Simulation summary

Calculations on the (001) Au1 Fe1 Sb4 surface (space group #14) (12.9 Å film) with HSE (remark: doubtful: it includes the strain energy of another functional's geometry) yield a surface energy of 0.56 J/m².